DFT results

r2SCAN predicts that an ultrathin sheet of monoclinic SSe5Sn2Zr (Cm) (2 layers) has a conduction band minimum below the vacuum level of 5.6 eV. HSEsol predicts that cubic Al7CoPd4 (Fd-3m) (far pair) (remark: doubtful: it includes the strain energy of another functional's geometry) has a binding energy E_b of the defect pair (negative for attraction) of -0.225 eV.